DFT results

1. alpha-Sn in Fd-3m: r²SCAN electronic density of states near the Fermi level (within about 0.2 eV) 0.028 states/eV per atom
2. Sr2ZrNbO6 in P4/mmm: optB88-vdW electronic density of states near the Fermi level (within about 0.2 eV) 0.233 states/eV per atom
3. Ir2Ti3W3 in Pmm2, under biaxial strain of -1.2% in the (001) plane: GGA-PBEsol electronic density of states near the Fermi level (within about 0.2 eV) 0.606 states/eV per atom, ΔE vs. the undeformed cell 8.288 meV/atom, mean in-plane stress (negative in compression) -7.202 GPa
4. RuMoN2 in P-6m2: PBE+D2 electronic density of states near the Fermi level (within about 0.2 eV) 0.838 states/eV per atom, Fermi velocity averaged over the Fermi surface 3.186 10⁵ m/s
5. AsBiMg3 in Cmme: AM05 (remark: doubtful: it relaxed to a cell whose proportions differ from the given one's by over 8%) electronic density of states near the Fermi level (within about 0.2 eV) 0.248 states/eV per atom
6. Au2Cu2In3Sn in Pmm2: r²SCAN electronic density of states near the Fermi level (within about 0.2 eV) 0.311 states/eV per atom
7. HfSi4TaTi2 in Pmmm, under biaxial strain of +2% in the (001) plane: GGA-PBEsol electronic density of states near the Fermi level (within about 0.2 eV) 0.574 states/eV per atom, ΔE vs. the undeformed cell 6.085 meV/atom, mean in-plane stress (negative in compression) 3.058 GPa
8. Si2TiZr in Pmn21: optB88-vdW electronic density of states near the Fermi level (within about 0.2 eV) 0.305 states/eV per atom
9. Al5NbTi2 in Pmm2: rev-vdW-DF2 electronic density of states near the Fermi level (within about 0.2 eV) 0.475 states/eV per atom
10. Ge2NiPd in P21/m, under biaxial strain of -3% in the (001) plane: GGA-PBEsol electronic density of states near the Fermi level (within about 0.2 eV) 0.359 states/eV per atom
11. CN4Sr2Zr in C2/m: GGA-PBE electronic density of states near the Fermi level (within about 0.2 eV) 0.447 states/eV per atom
12. Au4Li in R-3m, under biaxial strain of -1.5% in the (0001) plane: r²SCAN electronic density of states near the Fermi level (within about 0.2 eV) 0.258 states/eV per atom
13. O4VW in I-4m2, lattice fixed to that of TiVO4: LAK electronic density of states near the Fermi level (within about 0.2 eV) 0.410 states/eV per atom, spin polarisation in the vicinity of the Fermi level 86.40 %, maximum atom-resolved spin moment 2.018 Bohr magnetons
14. Fe3CoMn3 in Cm, +1% biaxial strain in the (100) plane, other dimensions held: GGA-PBE (remark: doubtful) electronic density of states near the Fermi level (within about 0.2 eV) 1.572 states/eV per atom
15. indium antimonide in P4/nmm: r2SCAN+D4 (remark: doubtful: it relaxed to a cell whose proportions differ from the given one's by over 8%) electronic density of states near the Fermi level (within about 0.2 eV) 0.246 states/eV per atom, Fermi velocity averaged over the Fermi surface 5.390 10⁵ m/s
16. Se4TaW, two-dimensional structure: GGA-PBEsol electronic density of states near the Fermi level (within about 0.2 eV) 0.544 states/eV per atom